HSE06+SOC predicts that electrons in As$_2$SO$_6$ in P2$_1$2$_1$2 has a Seebeck coefficient (1e+18 cm⁻³ doping, 300 K) of -631 uV/K, a Seebeck coefficient (1e+19 cm⁻³ doping, 300 K) of -435 uV/K, a Seebeck coefficient (1e+20 cm⁻³ doping, 300 K) of -251 uV/K and a Seebeck coefficient (1e+21 cm⁻³ doping, 300 K) of -106 uV/K.

HSE06+SOC predicts that holes in NaLiSi2O5·2H2O in C2/c has a Seebeck coefficient (1e+18 cm⁻³ doping, 300 K) of 728 uV/K, a Seebeck coefficient (1e+19 cm⁻³ doping, 300 K) of 530 uV/K, a Seebeck coefficient (1e+20 cm⁻³ doping, 300 K) of 336 uV/K and a Seebeck coefficient (1e+21 cm⁻³ doping, 300 K) of 164 uV/K.

HSE06+SOC gives holes in Mg4Te3Se in P-4m2 a Seebeck coefficient (1e+18 cm⁻³ doping, 300 K) of 487 uV/K, a Seebeck coefficient (1e+19 cm⁻³ doping, 300 K) of 298 uV/K, a Seebeck coefficient (1e+20 cm⁻³ doping, 300 K) of 153 uV/K and a Seebeck coefficient (1e+21 cm⁻³ doping, 300 K) of 58 uV/K.

HSE06+SOC gives holes in BiGaO$_2$S in P4mm a Seebeck coefficient (1e+18 cm⁻³ doping, 300 K) of 565 uV/K, a Seebeck coefficient (1e+19 cm⁻³ doping, 300 K) of 370 uV/K, a Seebeck coefficient (1e+20 cm⁻³ doping, 300 K) of 196 uV/K and a Seebeck coefficient (1e+21 cm⁻³ doping, 300 K) of 118 uV/K.

r2SCAN+SOC gives holes in ScB$_3$O$_6$ in C2 a Seebeck coefficient (1e+18 cm⁻³ doping, 300 K) of 610 uV/K, a Seebeck coefficient (1e+19 cm⁻³ doping, 300 K) of 412 uV/K, a Seebeck coefficient (1e+20 cm⁻³ doping, 300 K) of 221 uV/K and a Seebeck coefficient (1e+21 cm⁻³ doping, 300 K) of 72 uV/K.

HSE06+SOC gives electrons in SrGaPO in P63mc a Seebeck coefficient (1e+18 cm⁻³ doping, 300 K) of -524 uV/K, a Seebeck coefficient (1e+19 cm⁻³ doping, 300 K) of -329 uV/K, a Seebeck coefficient (1e+20 cm⁻³ doping, 300 K) of -154 uV/K and a Seebeck coefficient (1e+21 cm⁻³ doping, 300 K) of -42 uV/K.

HSE06+SOC predicts that electrons in ScHCl in R$\bar{3}$m has a Seebeck coefficient (1e+18 cm⁻³ doping, 300 K) of -30 uV/K, a Seebeck coefficient (1e+19 cm⁻³ doping, 300 K) of -30 uV/K, a Seebeck coefficient (1e+20 cm⁻³ doping, 300 K) of -32 uV/K and a Seebeck coefficient (1e+21 cm⁻³ doping, 300 K) of -32 uV/K.

HSE06+SOC predicts that holes in Ga$_2$TeSe$_2$ in I4$_1$md has a Seebeck coefficient (1e+18 cm⁻³ doping, 300 K) of 415 uV/K, a Seebeck coefficient (1e+19 cm⁻³ doping, 300 K) of 227 uV/K, a Seebeck coefficient (1e+20 cm⁻³ doping, 300 K) of 96 uV/K and a Seebeck coefficient (1e+21 cm⁻³ doping, 300 K) of 57 uV/K.